{"compound": "RuO4 on unpassivated, bare Pt(111)", "system": "coverage 0.94 per nm², intact", "method": "rev-vdW-DF2", "minimum O-Pt distance between adsorbate O and surface Pt [Å]": 2.04}